* underdense amorphous InGaZnO₄ of density 4.75 g/cm³, O atom (bonded to 2 In and 1 Ga; to 2 In, 1 Ga and 1 Zn without the defect; 3.18 Å from the defect) at an O vacancy holding one H (charge +1; as H on metal; the missing O was bonded to 1 In and 3 Zn; nearest metals Zn at 1.9 Å, In at 1.9 Å, Zn at 2.0 Å, Zn at 3.1 Å and Zn at 3.2 Å): r2SCAN (remark: such values missed their lab check; a learned potential made the glass) ¹⁷O quadrupolar coupling constant C_Q 4.60 MHz, electric-field-gradient (EFG) asymmetry η 0.32